| formula | symmetry | case | functional | remark | result |
|---|---|---|---|---|---|
| CH<sub>3</sub>C(CH<sub>2</sub>)CH<sub>2</sub>* → CH<sub>3</sub>C(CH)CH<sub>2</sub>* + H* on the N-terminated ε-TaN(10-11) surface | - | - | RPBE//rev-vdW-DF2 | not checked against measurements | ΔE<sub>rxn</sub> (species adsorbed separately) -0.60 eV |
| pseudomorphic Ir on Pd(100) | - | 3 monolayers | r2SCAN+rVV10 | the slab's magnetism may be an artefact | electron work function 5.56 eV; minimum first-layer–substrate Pd distance 2.74 Å; Bader charge per atom in the first layer -0.02 e; absolute Hirshfeld spin moment per atom of the top layer 0.03 μB; ε<sub>d</sub> − E<sub>F</sub> (top layer) -2.03 eV |
| DMAC (AlMe2Cl) on bare GaP(110) | - | 0.80 intact molecules per nm² | HSE06-D3//r2SCAN+rVV10 | the same calculation in r2SCAN+rVV10 missed its lab check; counts from the monomer, though the vapour can be largely dimers | adsorption energy (negative if bound) -2.01 eV |
| bare Ir(111) | - | surface Ir atom (bonded to 9 Ir, and to C and Cr of the adsorbate; 0.2 Å above the adsorbate-free surface's top heavy atom) beside reacted Cr(CO)6 (split into C4CrO4 (on Ir) and 2 × CO (on Ir)), coverage 0.98 per nm² | RPBE ΔSCF on r2SCAN+rVV10 geometries | its lab check passed, but had no case like this; other products may be lower | E<sub>B</sub>(Ir 4f7/2) (E<sub>F</sub> = 0, calibrated to one experimental line) 60.66 eV; Ir 4f7/2 BE shift from the substrate signal -0.15 eV |
| Si–Si bond rupture in aqueous medium with HF as the etching species (silicon represented by the cluster SiH(OH)<sub>2</sub>–SiH<sub>3</sub>) | - | with 3 extra explicit water molecules and 1 M etchant, via an associative route | LC-ωPBE-D3(BJ)/SMD//B3LYP-D4 | this method missed its lab check; the change with temperature is unreliable | log10 of the reaction rate per bond in 1/s from the Eyring equation at 80 °C with 1 M etchant -1.4 |
| monoclinic ZrO<sub>2</sub> | #14 | Mg on the Zr site (Mg<sub>Zr</sub>), charge 0, atom: O with 1 O at 1.49 Å, 1 Mg at 2.06 Å and 1 Zr at 2.22 Å, 2.1 Å from the defect | r2SCAN ΔSCF | such values missed their lab check | ΔE<sub>B</sub>(O 1s) relative to the same site in the perfect lattice 2.18 eV; O 1s binding energy minus its site-averaged value in the defect-free lattice 1.96 eV; O 1s initial-state CLS vs. the equivalent site in defect-free bulk 1.89 eV; final-state contribution to the O 1s core-level shift relative to the same site in the perfect crystal 0.29 eV |
| gas-phase dissociation InBr3(SMe2)⁻ → InBr2(SMe2)⁻ + Br | - | - | ωB97M-V//ωB97X-D3(BJ) | not checked against measurements | energy change on dissociation at 0 K 2.13 eV |
| polar o-ZrO<sub>2</sub> with 6.25% of the cations replaced by Lu and 1.56% of the O sites left vacant as compensation | - | (111) film, -2% biaxial strain, one Zr<sub>30</sub>Lu<sub>2</sub>O<sub>63</sub> SQS | r2SCAN+rVV10 | - | mass density ρ 6.361 g/cc; effective polar phonon frequency 312 cm^-1 |
| gaseous Pd(allyl)H | - | name: (allyl)hydridopalladium | ωB97M-V//ωB97X-D3(BJ) | - | C 2p character of the excess-electron orbital in the relaxed anion 40 %; Pd 4d character of the excess-electron orbital in the relaxed anion 31 %; Pd 5s character of the excess-electron orbital in the relaxed anion 12 %; H 1s character of the excess-electron orbital in the relaxed anion 7 %; fraction of the relaxed anion's excess-electron orbital outside the occupied free-atom shells 8 %; root-mean-square orbital radius r<sub>rms</sub> of the excess electron (relaxed anion) 2.1 Å |
| alpha-Al2O3 | R-3c | Br on O's site, net spin 1 μB at charge 0 and 0 μB at charge -1 | DD-r2SCAN | one charge is never the lowest (negative U) | (-1/0) level relative to the valence band maximum 8.57 eV; (-1/0) level's depth below the conduction band minimum 1.58 eV |
| aminated monoclinic HfO2(001), with 3.8 bridging NH2 and 3.8 bridging OH per nm² | - | etch step *Hf + *OH + HF(g) → *Hf-F + H2O(g) (HF turning OH into H2O), 1.06 nm² cell | r2SCAN+rVV10 | the surface is metastable, as it has a lower form | ΔE<sub>ZPE</sub> for the barrier measured from the adsorbed state -0.07 eV; zero-point correction to the apparent activation barrier, measured from the separated reactants 0.02 eV; ZPE correction to E<sub>ads</sub> before reaction 0.08 eV |
| La-doped layered hexagonal Al<sub>0.67</sub>Sc<sub>0.33</sub>N (16.7% of cation sites, layers held flat) | - | film constrained in plane to the (0001) net of the wurtzite phase, equibiaxial strain +3%, alloy modeled by one Al<sub>24</sub>Sc<sub>16</sub>La<sub>8</sub>N<sub>48</sub> SQS | DFT (PBEsol) | not checked against measurements | lattice constant a 3.522 Å; lattice constant c 4.618 Å |